Calculated properties

| Compound | Symmetry | Case | Functional | Remark | Result |
|---|---|---|---|---|---|
| gas-phase reaction Cr(acnac)3 → Cr(acnac)2 + acnac | - | acnac: 4-methylamino-3-penten-2-onato | a collision-limit estimate on ωB97M-V//PBE0-D3(BJ) | not checked against measurements | log10 of the upper limit to the high-pressure-limit rate constant (s⁻¹) at 200 °C -11.8; log10 of the upper limit to the high-pressure-limit rate constant (s⁻¹) at 300 °C -5.9; log10 of the upper limit to the high-pressure-limit rate constant (s⁻¹) at 400 °C -1.8 |
| clean GaN(10-10) with its in-plane lattice constants changed by +3.0% | - | neutral In atom on Ga's site, lateral cell area of 1.40 nm² | r2SCAN+rVV10 | this method missed its lab check | E_seg(6→surface), negative = favourable -0.16 eV; segregation energy, 6th atomic layer → 2nd atomic layer (negative = favourable) 0.00 eV; segregation energy from the sixth atomic layer to the third atomic layer, negative if favourable -0.15 eV; E(layer 4) − E(layer 6) -0.01 eV |
| Mo_4/MgO(100) (clean surface) | - | lowest-energy geometry found, no chemical reaction with the support | rev-vdW-DF2 | the same calculation in r2SCAN+rVV10 missed its lab check | average adatom–adatom binding energy per atom of the cluster, isolated-adatom reference (positive = attractive) 3.07 eV; ΔE for detaching one adatom to infinite separation on the surface 4.52 eV; per-atom energy with the bulk metal as zero 3.09 eV; binding energy per atom relative to free atoms (positive = bound) 3.67 eV; splitting energy into 2-atom + 2-atom adsorbed clusters 3.20 eV |
| gas-phase reaction CoCp(CO)2 → Co(CO)2 + Cp | - | - | ωB97M-V//PBE0-D3(BJ) | not checked against measurements; unsure, as CCSD(T) disagrees | ΔH_diss(298 K) of the bond 325.6 kJ mol⁻¹; reaction free energy at 298 K and 1 bar 268 kJ mol⁻¹; reaction free energy at 500 K and 1 bar 230 kJ mol⁻¹; reaction free energy at 700 K and 1 bar 191 kJ mol⁻¹ |
| SiCl4 adsorbed on NH2/NH3-terminated GaN(0001), 3 NH2 and 1 NH3 per 4 top Ga atoms | - | adsorbed without dissociation, 0.95/nm² | r2SCAN+rVV10 | the slab has an unscreened polarization field; at best metastable, as a reacted form is lower in r2SCAN+rVV10 | energy cost of deforming the surface to its adsorbed geometry 0.00 eV; deformation energy of the adsorbate 0.00 eV; interaction energy (E_int) of the distorted fragments, adsorbate and surface -0.41 eV; nonlocal dispersion component of E_ads -0.28 eV; adsorption-induced change in zero-point energy 0.01 eV; top harmonic vibrational wavenumber of the adsorbate 619 cm^-1 |
| Ni1 Si1 | Pnma | random distribution of nickel vacancies, 3.1 defects per 100 lattice sites, i.e. 6% of the Ni sublattice | LDA on PBEsol geometries | - | g(EF), electronic density of states per atom at the Fermi level 0.27 states/(eV atom) |
| amorphous InGaZnO4 | - | H atom (of a hydroxyl; nearest O at 0.988 and 1.72 Å; its O has Zn at 2.07 Å (which has 5 O), Zn at 2.09 Å (5 O), In at 2.26 Å (7 O)) at interstitial H (charge +1; as a hydroxyl; nearest metals Zn at 2.2 Å, Zn at 2.4 Å, Zn at 2.7 Å, In at 2.7 Å and In at 2.9 Å) | r2SCAN meta-GGA | such values missed their lab check, which had only other elements; a learned potential made the glass | ²H QCC (C_Q) 0.223 MHz; quadrupolar asymmetry 0.04 |
| V on Cu(111) in pseudomorphic registry | - | - | DFT (PBEsol) | the same calculation in r2SCAN+rVV10 missed its lab check on wetting; the program warned about an electronic state | −E_ads per atom for the first monolayer, relative to free atoms (positive = bound) 5.20 eV |
| Cu | Fm-3m | free-standing (110) slab, 4.05 nm thick,, 32-atomic-layer film with current flowing along [001] at 300 K | r2SCAN meta-GGA | not checked against measurements | ballistic Landauer conductance per unit width at μ − EF = -0.2 eV 48.9 G₀/nm; ballistic Landauer conductance per unit width at μ − EF = -0.1 eV 49.7 G₀/nm; ballistic Landauer conductance per unit width at μ − EF = +0.1 eV 50.6 G₀/nm; ballistic Landauer conductance per unit width at μ − EF = +0.2 eV 50.4 G₀/nm |
| baddeleyite-type HfO2 | - | oxygen divacancy, charge -1, spin 1/2, on the O site with 4 Hf at a mean 2.20 Å and the O site with 4 Hf at a mean 2.20 Å, about Ci symmetry, nucleus: O with 3 Hf at 2.03 to 2.11 Å, 3.6 Å from the atom with the most spin, mean of 2 alike | HSE06 hybrid DFT | - | ¹⁷O principal hyperfine coupling constant (smallest in magnitude) -3.38 MHz; ¹⁷O HFC principal value Aii (second largest in magnitude) -3.51 MHz; ¹⁷O principal hyperfine coupling constant (largest in magnitude) -9.04 MHz; core-polarisation term of the isotropic ¹⁷O HFCC 1.25 MHz |
| Co(0001) with 7.1×10¹⁴ Cl/cm² on its terrace | - | etch step *CoCl2 + *Cl → CoCl3(g) (the Co is an adatom, and takes Cl from the terrace), A = 0.84 nm² per surface cell | r2SCAN+rVV10 | - | Bader atomic charge of the reacting chlorine atom in the transition-state structure -0.53 e |
| alpha-cristobalite SiO2 (101) surface, single silanol coverage 4.9 /nm² | - | reaction O-AlMe2* + O3 → O-AlMe(CH2-OOOH)* (oxidant's insertion; following O-H* + AlMe3 → O-AlMe2* + CH4; the grafted Al is bonded to one O and one OH of the surface), lateral cell area of 1.63 nm² | transition-state theory on RPBE//r2SCAN+rVV10 | not checked against measurements; a lower path may exist; one determinant describes ozone poorly | lg(r/s⁻¹) per free surface site, gas → TS, 1 Torr, 100 °C -10.4; lg(r/s⁻¹) per free surface site, gas → TS, 1 Torr, 200 °C -7.8; lg(r/s⁻¹) per free surface site, gas → TS, 1 Torr, 300 °C -6.1; lg(r/s⁻¹) per free surface site, gas → TS, 1 Torr, 400 °C -4.8 |
| amorphous ternary oxide containing indium and gallium in a mole ratio of 1 to 2 | - | Ga atom (bonded to 6 O; to 5 O without the defect; 3.19 Å from the defect) at interstitial H (charge -1; as a hydroxyl; nearest metals Ga at 2.3 Å, Ga at 2.5 Å, In at 2.7 Å, Ga at 2.9 Å and In at 3.1 Å) | r2SCAN meta-GGA | not checked against measurements; a learned potential made the glass; metals trap two of the electrons, and in HSE06 such forms are almost never as stable as charge +1; without the cell's charged background, about 0.2 eV higher per unit of positive charge; with the core hole its sign may differ | Ga 1s binding energy shift in the initial-state approximation, relative to the Ga mean in the pristine film -0.57 eV; Ga 1s binding energy shift in the initial-state approximation, relative to the same atom without the defect 0.09 eV |
| asymmetric 27.8° grain boundary (2 -8 7)/(-10 4 1) (Σ13) in fluorite AuAl2 | - | - | r2SCAN meta-GGA | may depend on the cell's size | excess volume per unit area 0.10 angstrom; shortest Al-Al contact 2.57 angstrom; shortest Al–Au interatomic distance 2.49 angstrom; shortest Au-Au contact 2.96 angstrom |
| diamond cubic Si | Fd-3m | Sn on Si's site next to a vacancy of Si, charge -1, spin 1/2, about C2h symmetry, nucleus: Si with 3 Si at 2.34 to 2.40 Å and 1 Sn at 2.81 Å, 3.8 Å from the atom with the most spin, mean of 2 alike | DD-PBE0 on HSE06 geometries | sensitive to the k-mesh; rough, as it's sensitive to the k-mesh; the isotropic part lacks core polarization | ²⁹Si isotropic hyperfine coupling constant 44.5 MHz; axial component b of the ²⁹Si hyperfine tensor (A∥ = a + 2b) 3.38 MHz |
| B–Zr pair (neutral atoms, isolated) | - | lowest-energy electronic state found | scalar-relativistic r2SCAN | - | energy difference ΔE between the second-lowest and lowest electronic configurations found at a separation of 0.3 Å 1 eV; energy difference ΔE between the second-lowest and lowest electronic configurations found at a separation of 0.35 Å 0.25 eV; energy difference ΔE between the second-lowest and lowest electronic configurations found at a separation of 0.4 Å 0.49 eV; energy difference ΔE between the second-lowest and lowest electronic configurations found at a separation of 0.7 Å 0.83 eV; energy difference ΔE between the second-lowest and lowest electronic configurations found at a separation of 0.8 Å 0.59 eV; energy difference ΔE between the second-lowest and lowest electronic configurations found at a separation of 0.9 Å 0.44 eV |